Ga₂AlBAs₄ (Pm) / mBJ / computed min. direct gap 0.851 eV
ordered Ge₀.₂₅Si₀.₇₅O₂ (P321), +2% biaxial strain in the (0001) plane / HSE06@PBE / computed min. direct gap 6.429 eV
LaPb₂NbO₆ (Amm2), +1.5% biaxial strain in the (001) plane, other dimensions held / HSE06@PBE / computed min. direct gap 4.349 eV
K3LaBr6 (Fm-3m) / HSE06@PBE / computed min. direct gap 4.854 eV
HfSnO₄ (Cmmm), +0.8% biaxial strain in the (001) plane / DFT (PBE) / computed min. direct gap 2.135 eV
gold(I) bromide (AuBr), isolated sheet, +2% biaxial strain in its plane / DFT (r2SCAN) / computed min. direct gap 2.521 eV
4H-SiC (P63mc), +1.2% biaxial strain in the (0001) plane / PBE0@PBE / computed min. direct gap 5.087 eV; vs measured: unstrained SiC (cubic, F-43m): smallest direct gap 6.0 eV (300 K)
B1 lithium hydride / DFT (r2SCAN) / computed min. direct gap 3.574 eV
beta-NaS (P63/mmc), +1% biaxial strain in the (0001) plane, other dimensions held / HSE06@PBE / computed min. direct gap 2.385 eV
CuAlTi₂O₆ (R3), -1.5% biaxial strain in the (0001) plane / DFT (PBEsol) / computed min. direct gap 1.070 eV
K5AgTe3 (P-62m) / r2SCANh / computed min. direct gap 2.104 eV
ordered SnS₀.₅Se₀.₅ (Pmn2₁) / rev-vdW-DF2 / computed min. direct gap 0.803 eV